Calculated properties

| Crystal | System | Theory | Remark | Energy of the transition state with respect to the separated reactants [eV] | ETS − EIS, with the adsorbed state as initial state (IS) [eV] | Shift of the transition-state energy by the inhibitor, inhibited less uninhibited surface, each at its best site [eV] | Reaction energy before product desorption, relative to the separated reactants [eV] |
|---|---|---|---|---|---|---|---|
| OH-terminated amorphous SiO2 (4.1 OH nm⁻²) | reaction O-H* + Ru(tmm)(CO)3 → O-Ru(CO)3(tmm·H)* (Ru(tmm)(CO)3 = tricarbonyl(trimethylenemethane)ruthenium) at a full inhibitor layer of benzotriazole (bound by benzotriazole + OH* → C6H4N3* + H2O; 2.1 per nm²), supercell area of 1.45 nm² | optB88-vdW//r2SCAN+rVV10 | not checked against measurements; one patch of a glass that a learned potential made; the slab has a lower form | 0.50 | 1.56 | 0.60 | -0.90 |